DFT results

Crystal & Space group & System & Functional & Remark & Result & experiment \\
\hline
CoAl2 & I4/mmm & - & DFT-PBEsol & - & DOS within ~0.2 eV of E_F 0.468 states/eV per atom; mean Fermi velocity ⟨v_F⟩ 3.340 10⁵ m/s; arithmetic mean of the Voigt and Reuss shear moduli 70.60 GPa; polycrystalline Young's modulus (Hill) 183.4 GPa; elastic tensor component C11 186.2 GPa; elastic tensor component C12 157.1 GPa & - \\
LaZn2 & P6/mmm & - & DFT-r2SCAN & - & DOS within ~0.2 eV of E_F 1.004 states/eV per atom; mean Fermi velocity ⟨v_F⟩ 3.307 10⁵ m/s & - \\
HfMoTe4 & - & sheet, on the lattice of TiMoTe4 & DFT-PBE & doubtful & DOS within ~0.2 eV of E_F 0.682 states/eV per atom & - \\
NiAg7 & Cmmm & - & DFT-PBE & - & DOS within ~0.2 eV of E_F 0.380 states/eV per atom & - \\
HfTi2TaSi4 & #47 & at 4 GPa & DFT-PBEsol & - & DOS within ~0.2 eV of E_F 0.546 states/eV per atom & - \\
MnSi & #221 & - & optB88-vdW & - & DOS within ~0.2 eV of E_F 0.971 states/eV per atom; mean Fermi velocity ⟨v_F⟩ 3.992 10⁵ m/s & - \\
HfTiGeSi3 & C2 & +2.4% biaxial strain in the (001) plane & revTPSS & - & DOS within ~0.2 eV of E_F 0.347 states/eV per atom & - \\
RuNiAl2 & #123 & biaxially strained by +1.5% in the (001) plane & DFT-PBEsol & - & DOS within ~0.2 eV of E_F 0.344 states/eV per atom; mean Fermi velocity ⟨v_F⟩ 5.354 10⁵ m/s; E(ε) − E(0) 5.794 meV atom⁻¹; ⟨σ_∥⟩ (tension positive) 4.897 GPa & - \\
MoReS4 & #6 & +1% strain along the [100] axis, no transverse cell relaxation & r2SCAN+D3(BJ) & - & DOS within ~0.2 eV of E_F 0.510 states/eV per atom; E(ε) − E(0) 0.863 meV atom⁻¹; σ (uniaxial, tension positive) 1.543 GPa & - \\
TaNbRu6 & P4/mmm & +1.2% shear strain between [001] and [110] & DFT-r2SCAN & - & DOS within ~0.2 eV of E_F 1.097 states/eV per atom; E(ε) − E(0) 1.258 meV atom⁻¹; σ_shear 2.244 GPa & - \\
A15 V3Ga & Pm-3n & - & RPBE & - & DOS within ~0.2 eV of E_F 1.876 states/eV per atom & - \\
GeIn2Te4 & #160 & - & DFT (LDA) & - & DOS within ~0.2 eV of E_F 0.238 states/eV per atom & - \\
Fe2CoPd & P4/mmm & on the lattice of Fe2CoNi & DFT (LDA) & - & DOS within ~0.2 eV of E_F 1.252 states/eV per atom; mean Fermi velocity ⟨v_F⟩ 2.394 10⁵ m/s; spin polarisation in the vicinity of the Fermi level -55.82 %; highest spin moment of any atom 2.531 μ_B & - \\
Ag2CoMnO4 & I-4m2 & - & DFT-PBEsol & - & DOS within ~0.2 eV of E_F 0.723 states/eV per atom; spin polarisation in the vicinity of the Fermi level -38.31 %; highest spin moment of any atom 3.623 μ_B & - \\
YF & - & 2D sheet & DFT-PBEsol & - & DOS within ~0.2 eV of E_F 1.724 states/eV per atom & - \\
Pd & Fm-3m & - & DFT-PBE & - & DOS within ~0.2 eV of E_F 2.249 states/eV per atom; mean Fermi velocity ⟨v_F⟩ 2.749 10⁵ m/s; arithmetic mean of the Voigt and Reuss shear moduli 43.88 GPa; polycrystalline Young's modulus (Hill) 121.1 GPa; elastic tensor component C11 200.8 GPa; elastic tensor component C12 151.9 GPa & shear modulus = 43.5 GPa (fcc), Young's modulus = 117 GPa (fcc), C11 = 227 GPa (fcc, 300 K), C12 = 176.04 GPa (fcc, single crystal, 300 K, adiabatic) \\
SnWS2Se2 & #187 & - & LDA+SOC & - & DOS within ~0.2 eV of E_F 0.302 states/eV per atom & - \\
ZnGeNAs & #156 & - & DFT-PBE & - & DOS within ~0.2 eV of E_F 0.537 states/eV per atom & - \\
ZrCrN2 & #123 & - & DFT-PBEsol & - & DOS within ~0.2 eV of E_F 0.354 states/eV per atom; mean Fermi velocity ⟨v_F⟩ 5.768 10⁵ m/s; spin polarisation in the vicinity of the Fermi level 17.50 %; highest spin moment of any atom 2.687 μ_B & - \\
KTi2CP & #99 & - & WC & - & DOS within ~0.2 eV of E_F 0.295 states/eV per atom & - \\
TiNbSi4 & Amm2 & -4.5% biaxial strain in the (001) plane & DFT-PBE & - & DOS within ~0.2 eV of E_F 0.479 states/eV per atom; E(ε) − E(0) 71.28 meV atom⁻¹; ⟨σ_∥⟩ (tension positive) -17.62 GPa & - \\
W6RhPt & #123 & biaxially strained by -2% in the (001) plane & DFT-PBEsol & - & DOS within ~0.2 eV of E_F 0.864 states/eV per atom; E(ε) − E(0) 12.71 meV atom⁻¹; ⟨σ_∥⟩ (tension positive) -6.834 GPa & - \\
SbVTe4 & - & sheet & RPBE & - & DOS within ~0.2 eV of E_F 0.491 states/eV per atom; spin polarisation in the vicinity of the Fermi level 28.30 %; highest spin moment of any atom 1.343 μ_B & - \\
Hf4TiCN4 & #160 & +0.75% uniaxial strain parallel to [11-20] & DFT-PBE & - & DOS within ~0.2 eV of E_F 0.305 states/eV per atom; E(ε) − E(0) 0.703 meV atom⁻¹; σ (uniaxial, tension positive) 2.768 GPa & - \\
Ti3NbC4 & #215 & -2% uniaxial strain parallel to [110] & DFT-r2SCAN & - & DOS within ~0.2 eV of E_F 0.386 states/eV per atom & - \\
ordered InP0.5Sb0.5 & #115 & - & r2SCAN+rVV10 & - & DOS within ~0.2 eV of E_F 0.377 states/eV per atom & - \\
FeZn3C4 & Immm & at 4 GPa & DFT-PBEsol & - & DOS within ~0.2 eV of E_F 0.287 states/eV per atom & - \\
Li2PbNAs & #123 & biaxially strained by +1% in the (001) plane & DFT-PBE & - & DOS within ~0.2 eV of E_F 0.594 states/eV per atom; E(ε) − E(0) 1.164 meV atom⁻¹; ⟨σ_∥⟩ (tension positive) 1.308 GPa & - \\
Nb2Ru4CuAl3 & Amm2 & +0.8% biaxial strain in the (010) plane & DFT (LDA) & - & DOS within ~0.2 eV of E_F 0.511 states/eV per atom; E(ε) − E(0) 1.879 meV atom⁻¹; ⟨σ_∥⟩ (tension positive) 2.658 GPa & - \\
NbMoN2 & #187 & - & MS2 & - & DOS within ~0.2 eV of E_F 0.467 states/eV per atom; mean Fermi velocity ⟨v_F⟩ 4.666 10⁵ m/s & - \\
SnSi2Ge3 & P3m1 & -2% uniaxial strain along [0001] & DFT-PBEsol & - & DOS within ~0.2 eV of E_F 0.048 states/eV per atom; E(ε) − E(0) 4.138 meV atom⁻¹; σ (uniaxial, tension positive) -2.768 GPa & - \\
ZrCu & #166 & - & DFT-PBE & - & DOS within ~0.2 eV of E_F 1.144 states/eV per atom; mean Fermi velocity ⟨v_F⟩ 3.712 10⁵ m/s & - \\